Task: estimate the r2SCAN+rVV10 result for Ag_2 cluster on hydroxylated α-Al₂O₃(0001) with 15.3 bridging OH groups per nm² (most stable configuration found, no reaction with the surface) (remark: this method missed its lab check).
Answer: energy released per atom when isolated adatoms aggregate into the cluster (positive if exothermic) 0.79 eV, detachment energy of one atom to an isolated adatom 1.59 eV, energy per atom relative to the bulk metal 1.74 eV and energy released per atom on forming the adsorbed cluster from free gas-phase atoms (positive if exothermic) 1.44 eV

Q: What does r2SCAN+rVV10 give for W_2 cluster on the clean TiN(100) surface (most stable configuration found, no reaction with the surface) (remark: this method missed its lab check)?
A: The energy released per atom when isolated adatoms aggregate into the cluster (positive if exothermic) is 1.38 eV, the detachment energy of one atom to an isolated adatom is 2.75 eV, the energy per atom relative to the bulk metal is 3.71 eV and the energy released per atom on forming the adsorbed cluster from free gas-phase atoms (positive if exothermic) is 4.64 eV.

Q: What does r2SCAN+rVV10 give for Ti_2 on clean Si(100)-p(2×2) with buckled dimers (most stable configuration found, no reaction with the surface) (remark: this method missed its lab check; may include a change of the surface itself; an atom lies within the surface; rests on an intact structure that is metastable against reacting with the surface; the flat form isn't level)?
A: The energy released per atom when isolated adatoms aggregate into the cluster (positive if exothermic) is -0.41 eV, the detachment energy of one atom to an isolated adatom is -0.82 eV, the energy per atom relative to the bulk metal is 0.20 eV and the energy released per atom on forming the adsorbed cluster from free gas-phase atoms (positive if exothermic) is 4.68 eV.